Computed values

r²SCAN gives Bi<sub>25</sub>O<sub>38</sub> (P1) a modulus of rigidity of 28.3 GPa, a modulus of elasticity of 68.8 GPa, a negative ratio of transverse to axial strain of 0.22, a density of 8.81 g/cc, a bulk modulus of elasticity of 40.3 GPa and a universal anisotropy index (5G_V/G<sub>R</sub> + K<sub>V</sub>/K<sub>R</sub> − 6) of 0.36.

r²SCAN+rVV10 predicts that AgInP<sub>2</sub>Se<sub>6</sub> (P-31c) has a K/G of 1.80, a speed of longitudinal sound waves of 3.15 km/s, a S-wave velocity V<sub>S</sub> of 1.78 km/s, an average sound speed v<sub>avg</sub> of 1.98 km/s, a T<sub>D</sub> of 203 K and a κ<sub>L</sub>,min of 0.44 W m-1 K-1.